Simulation summary

Task: estimate the r²SCAN result for Al$_2$In$_2$P$_2$AsSb (Pm).
Answer: E$_{form}$ -0.40 eV per atom

Task: estimate the r²SCAN result for CaF2-type CoSi$_2$.
Answer: E$_{form}$ -0.41 eV per atom
In the lab, it shows a formation enthalpy of -24.6 kcal/mol, or -0.356 eV/atom (298 K).

Q: What does rSCAN give for Ge3Si3N8 (R-3m) (remark: doubtful: it includes the strain energy of another functional's geometry)?
A: The E$_{form}$ is -0.56 eV per atom.

Q: What does SevenNet-l3i5 (machine-learned potential) give for chalcopyrite InGaP2 (I-42d)?
A: The E$_{form}$ is -0.32 eV per atom.